First-principles data

CInNi2Ru (P4/mmm); HSE06; min. optical phonon freq. at Γ (imag. as negative) 126.5 cm-1
AlF6Sb (R-3); PET-OMat-S (machine-learned potential); min. optical phonon freq. at Γ (imag. as negative) 82.84 cm-1